## ScTe2 in Immm
SevenNet-l3i5 (machine-learned potential) results
compression modulus: 43 GPa

## Mg2GeSn3O6 in Cm
DFT-PBEsol results
calculated band gap: 1.26 eV

## Zr2Ni4GaSb in P-3m1
MACE-MPA-0 (machine-learned potential) results
remark: without LO-TO splitting
highest-frequency Γ mode without LO–TO splitting: 228 cm-1

## Ca2RuSbO6 in C2/m, lattice parameters set to Ca2RuBiO6 values
DFT-HSE06 results
largest local magnetic moment (spin contribution): 0.865 μB